DFT results

| compound | symmetry | method | energy relative to the composition-weighted average of NbCo2Al and TaCo2Al in their Fm-3m forms [meV per atom] |
|---|---|---|---|
| ordered Ta0.25Nb0.75Co2Al | Pm-3m | PBEsol | -0.209 |